hexagonal antiperovskite Ba3BiN by r²SCAN shifted to the HSE06 gap + spin-orbit coupling => refractive index at long wavelengths 3.09, electronic permittivity 9.56, refractive index at 589 nm 3.68, birefringence at long wavelengths 0.139, birefringence at 589 nm 0.134, onset of direct absorption at 1 per μm 1.16 eV
Cu2 Mg1 O4 [I41/amd] by r²SCAN shifted to the HSE06 gap => refractive index at long wavelengths 2.23, electronic permittivity 4.96, refractive index at 589 nm 2.39, birefringence at long wavelengths 0.703, birefringence at 589 nm 0.814, onset of direct absorption at 1 per μm 2.77 eV
Br4 Fr5 I1 [Immm] by r²SCAN+rVV10 shifted to the HSE06 gap => refractive index at long wavelengths 1.67, electronic permittivity 2.79, refractive index at 589 nm 1.70, birefringence at long wavelengths 0.001, birefringence at 589 nm 0.001, Abbe number 33
Cl5 P4 S4 Ta1 [P-1] by r²SCAN+rVV10 shifted to the HSE06 gap => refractive index at long wavelengths 2.25, electronic permittivity 5.04, refractive index at 589 nm 2.38, birefringence at long wavelengths 0.022, birefringence at 589 nm 0.045, onset of direct absorption at 1 per μm 2.66 eV